Calculated properties

isolated Ag adatom on Cu(111) under 1.5% biaxial compressive strain by transition-state theory on RPBE with r²SCAN+rVV10's prefactor (remark: not checked against measurements; only a scale, as the barrier is under 3 kT) => site-to-site jump frequency per path along the easiest direction at 25 °C 3.3e+11 s⁻¹, site-to-site jump frequency per path along the easiest direction at 100 °C 4.3e+11 s⁻¹, site-to-site jump frequency per path along the easiest direction at 250 °C 5.7e+11 s⁻¹, site-to-site jump frequency per path along the easiest direction at 400 °C 6.7e+11 s⁻¹